First-principles data

## Al4As2O9 [Pbam]
r²SCAN results
shear modulus: 81 GPa
Young's modulus: 199 GPa

## TaFePd6 [#123]
r²SCAN results
volume: 14.8 Å³ per atom

## beta-FeSe [P4/nmm], scheme: MBD-FI, parts: layers
HSE06+MBD-FI (on r2SCAN+rVV10's structures) results
exfoliation energy in HSE06+MBD-FI: 17.14 meV/Å²

## Mo6GaGe [#200], (221) face
r²SCAN results
surface energy: 2.89 J/m²

## SrYPd2 [#11], (100) face
r2SCAN+rVV10 results
surface energy: 0.82 J/m²

## CrIn15Sb8P8 [#5]
r2SCAN+rVV10 results
remark: the magnetic order is undecided
net magnetic moment: 0.09 μB per atom

## K2Pd3Se4 [#70]
HSE results
theoretical least direct gap: 1.62 eV
theoretical band gap with spin-orbit coupling: 1.45 eV

## Ti6ON2 [#58]
r2SCAN+rVV10 results
bulk modulus: 209 GPa

## MnNi5 [#12]
r²SCAN results
volume: 11.0 Å³ per atom

## Sr2H2Te [#164], (01-12) face
r²SCAN results
surface energy: 0.39 J/m²

## Cd2Sn2Sb3N [#5]
r2SCAN+rVV10 results
shear modulus: 20 GPa
Young's modulus: 54 GPa

## WReB [#69], (113) face
r²SCAN results
surface energy: 3.08 J/m²

## BaCaGa4O8 [#44]
HSE results
theoretical band gap: 4.93 eV

## Mg3Pd3Zn2 [#160], (10-10) face
r²SCAN results
surface energy: 1.12 J/m²

## Sr3Si2As4 [#15], (001) face
r²SCAN results
ionization potential: 4.31 eV

## Be2SnGeP4 [#82], (110) face
band alignment in G0W0 (on r2SCAN's bands) results
remark: about 0.6 eV less on a face of like energy
electron affinity by G0W0 at the most stable face: 4.34 eV

## barylite-1O (BaBe2Si2O7), (010) face
HSE06, as a correction to r2SCAN results
remark: about 0.6 eV less on a face of like energy
electron affinity by HSE06: 0.12 eV
ionisation energy by HSE06: 7.75 eV

## Na2CdSnS4 [#82]
HSE results
theoretical least direct gap: 2.97 eV

## Hf2AuN [#194]
the RPA on two polymorphs (on r2SCAN's orbitals) results
energy above the other structure by the RPA: 99 meV per atom

## Li2Mg6Cu [#189]
r²SCAN results
formation energy: -0.02 eV per atom

## HoBiSe3 [#62], (100) face
r2SCAN+rVV10 results
remark: 4f levels left out
semilocal ionisation energy: 5.56 eV
semilocal electron affinity: 3.95 eV

## FeGa4 [Im-3m], (110) surface
r²SCAN results
surface energy: 1.12 J/m²

## RhZn8Si7Sb16 [#82]
HSEsol results
net magnetic moment: 0.03 μB per atom

## LiNbO3-type zinc metastannate
HSE results
theoretical least direct gap: 3.13 eV
theoretical band gap with spin-orbit coupling: 3.12 eV
lab value: band gap 3.4 eV

## Co13Cu2 [#2]
r²SCAN results
volume: 11.1 Å³ per atom

## vasilite (Pd16S7), (111) face
r²SCAN results
adsorption energy of H by r2SCAN: -0.39 eV
adsorption energy of CO by r2SCAN: -1.609 eV
adsorption energy of H less that of CO by r2SCAN: 1.22 eV

## Lu3Sb5O12 [I-43m], (211) surface
r²SCAN results
surface energy: 0.89 J/m²

## Na2BaSi2O6 [#4]
r2SCAN+rVV10 results
formation energy: -2.90 eV per atom

## BeGeAsP [#9], (221) face
r2SCAN+rVV10 results
surface energy: 1.23 J/m²

## tin sesquioxide [#14]
r²SCAN results
density: 6.15 g/cm³
energy above competing phases: 8 meV/atom
cohesive energy: 4.64 eV/atom

## ordered Hf0.875Ti0.125O2 [#1]
r²SCAN results
electronic permittivity by r2SCAN: 4.94

## Pd2AuSn2 [#156]
r²SCAN results
net magnetic moment: 0.00 μB per atom